Computed values

[DFT (LDA)] ZnSe: effective mass of electrons = 0.08 mₑ; vs measured: electron mass = 0.14 m_e (298 K)
[PET-OMat-S (machine-learned potential)] CuLiLa2Sr2S2Te4 (space group C2/m, no. 12), periodic 2/2 multilayer: formation energy from the elements = -1.5 eV per atom
[hybrid DFT (HSE06)] IrNbSi (space group Pnma, no. 62): formation energy from the elements = -1.0 eV per atom
[PET-OMat-S+D3(BJ) (machine-learned potential)] BeAl2Te4 (space group I-4): modulus of rigidity (Hill average) = 26.04 GPa, E_VRH = 64.16 GPa, C11 = 63.57 GPa, C12 = 31.39 GPa, C13 = 27.95 GPa, C33 = 58.17 GPa
[DFT (PBEsol)] Ni4LuYSb2 (space group P-3m1, no. 164), periodic 2/2 multilayer: formation energy from the elements = -0.6 eV per atom
[HSE12s] Pd4Ag2ZnHg (space group Pmma), 2 + 2 superlattice: average volume per atom = 16 Å3/atom
[HSE06+D3] ZnPbSeTe, 2D sheet, two monolayers stacked with a 180° twist, selenium above tellurium (remark: doubtful): valence band maximum below the vacuum level = 5.8 eV
[DFT (PBEsol)] PtCsFrH2 (space group I4mm, no. 107), periodic 3/3 multilayer: average volume per atom = 25 Å3/atom
[MACE-MPA-0 (machine-learned potential)] MgCoPtIn (space group P4/mmm), 2 + 2 superlattice: average volume per atom = 16 Å3/atom
[MACE-MPA-0 (machine-learned potential)] Sr2CaIn2Sb4 (space group C2/m): average volume per atom = 33 Å3/atom
[DFT (r2SCAN)] Al2Pd4NbTi (space group P-3m1, no. 164), periodic 2/2 multilayer: D_calc = 8.072 g/cc, mean nearest-neighbor separation = 2.594 angstrom, a = 4.226 angstrom, unit-cell edge length c = 16.50 angstrom, average distance from Nb to its 8 nearest neighbors = 2.787 angstrom, average distance from Ti to its 8 nearest neighbors = 2.784 angstrom
[mBEEF] Pd2Ti2SiGe (space group Pmc2_1, no. 26), periodic 4/4 multilayer (remark: doubtful: it includes the strain energy of another functional's geometry): formation energy from the elements = -0.9 eV per atom
[MACE-MPA-0 (machine-learned potential)] Mn10FeCo (space group Cmmm), 1 + 1 superlattice: modulus of rigidity (Hill average) = 75.33 GPa, E_VRH = 192.5 GPa, VRH Poisson's ratio = 0.278, longitudinal wave velocity of the polycrystalline aggregate = 5.415 km s⁻¹, v_t (polycrystal) = 3.005 km s⁻¹, Debye temperature from elastic constants = 447.8 K
[optPBE-vdW] Ta2ZrHfCr2C6 (space group Pmn2_1, no. 31), periodic 2/2 multilayer (remark: not the ground state; doubtful: it includes the strain energy of another functional's geometry): formation energy from the elements = -0.5 eV per atom
[DFT (r2SCAN)] Zn2Sn2Ge2P2BiAs (space group P1, no. 1), periodic 1/1 multilayer: density of states within about 0.4 eV of the Fermi energy = 0.114 states/eV per atom
[DFT (r2SCAN)] Al2YLaO6 (space group P4/mmm, no. 123), periodic 1/1 multilayer: average volume per atom = 10 Å3/atom
[DSH] MgAt2 (space group I-42d): calculated bandgap = 4.6 eV
[DFT (PBEsol)] BaHI (space group P4/nmm, no. 129): hole effective mass (harmonic mean over directions) = 0.663 mₑ
[WC] Sn3In3Ni4 (space group P2/m, no. 10), periodic 1/1 multilayer: calculated bandgap = 0.0 eV
[DFT (PBEsol)] AlNi2Ta (space group Fm-3m, no. 225): formation energy from the elements = -0.5 eV per atom
[DFT (r2SCAN)] GaAlIn2Zr2Ta2 (space group P4mm, no. 99), periodic 1/1 multilayer: calculated bandgap = 0.0 eV
[PBEsol+DMFT] Fe4CoIr7 (space group Cmmm) (remark: not the ground state): largest local d moment surviving at long times in the paramagnet = 1.194 μB, maximum instantaneous local moment of a d shell = 2.155 μB, quasiparticle mass enhancement = 1.900
[DFT (r2SCAN)] PtPdSr6Ba4 (space group Pmmn, no. 59), periodic 2/2 multilayer: D_calc = 3.740 g/cc, mean nearest-neighbor separation = 3.488 angstrom, a = 4.503 angstrom, b = 6.019 angstrom, unit-cell edge length c = 45.11 angstrom, average distance from Pd to its 6 nearest neighbors = 3.038 angstrom
[DFT (PBEsol)] GaInFe4 (space group P-3m1, no. 164), periodic 2/2 multilayer: density of states within about 0.4 eV of the Fermi energy = 0.568 states/eV per atom, spin polarization near the Fermi level = -24.92 %, largest atomic spin magnetic moment = 2.291 μB, magnetocrystalline anisotropy energy (positive for an easy axis) = -0.053 meV atom⁻¹, MAE per unit volume (positive for easy-axis anisotropy) = -0.650 MJ/m³, local orbital moment on the most magnetic species = 0.053 μB
[PBEsol+D3] Na2GeO3 (space group Cmc2_1, no. 36) (remark: doubtful: it includes the strain energy of another functional's geometry): formation energy from the elements = -1.8 eV per atom
[SevenNet-0 (machine-learned potential)] GaInFe2Ru2Cr2 (space group P-4m2, no. 115), periodic 1/1 multilayer: formation energy from the elements = 0.0 eV per atom
[DFT (LDA)] Sn2ZnCdTe4 (space group P3m1), 2 + 2 superlattice: average volume per atom = 33 Å3/atom
[hybrid DFT (HSE06)] Mg2SeS (space group Pca2_1, no. 29), periodic 2/2 multilayer: calculated bandgap = 4.0 eV
[optB88-vdW] PbSnTeSe (space group Cm) (remark: doubtful: it includes the strain energy of another functional's geometry): formation energy from the elements = -0.4 eV per atom
[PBEsol+SOC] EuRbO2 (space group R-3m, no. 166): magnetization M = 1.5 μ_B/atom
[PBEsol+DMFT] TiHfY6O2 (space group P4/mmm, no. 123), periodic 1/1 multilayer: largest local d moment surviving at long times in the paramagnet = 0.892 μB, maximum instantaneous local moment of a d shell = 1.842 μB, quasiparticle mass enhancement = 1.227
[DFT (r2SCAN)] PtCuSc3 (space group P2/m, no. 10), periodic 1/1 multilayer: average distance from Pt to its 8 nearest neighbors = 2.789 angstrom, average distance from Cu to its 8 nearest neighbors = 2.801 angstrom